compound; space group; method; result
Sr2Bi2ZnTi3O12; Cmm2; r2SCAN; "density 6.17 g/cm³; energy above competing phases 49 meV/atom; cohesive energy 5.56 eV/atom"
BaPdP2O7; Pnma; r²SCAN+rVV10; "density 4.81 g/cm³; energy above competing phases 12 meV/atom; cohesive energy 5.46 eV/atom"
CdZn2O3; Imm2; r2SCAN; "density 6.14 g/cm³; energy above competing phases 46 meV/atom"
Cd3SiP2S2; P-4m2; r2SCAN; "density 4.40 g/cm³; energy above competing phases 81 meV/atom; cohesive energy 3.04 eV/atom"
La3Mo4O12; P1; r²SCAN+U; "density 6.42 g/cm³; energy above competing phases 53 meV/atom"
LiInSi2N4; I-42m; r2SCAN; "density 4.55 g/cm³; cohesive energy 4.93 eV/atom"
AgMgScSe3; R3m; r2SCAN; "density 4.92 g/cm³; cohesive energy 4.00 eV/atom"
Ga6ON5; P3m1; r2SCAN; "density 5.97 g/cm³; energy above competing phases 150 meV/atom; cohesive energy 4.34 eV/atom; states at Fermi level 0.15 per eV per atom"
Li4MgHf15N20; P4/m; r2SCAN; "density 11.27 g/cm³; energy above competing phases 18 meV/atom; cohesive energy 6.79 eV/atom; states at Fermi level 0.12 per eV per atom"
Nb5SiSb2; I4/mcm; r²SCAN+rVV10; "density 8.55 g/cm³; energy above competing phases 43 meV/atom; cohesive energy 6.01 eV/atom; states at Fermi level 0.53 per eV per atom"
Y2HfC2; P-3m1; r²SCAN+D4; "density 6.93 g/cm³; states at Fermi level 0.242 per eV per atom"
Li2Cu; P6/mmm; r2SCAN; "density 3.15 g/cm³; energy above competing phases 63 meV/atom; cohesive energy 2.31 eV/atom; states at Fermi level 0.35 per eV per atom"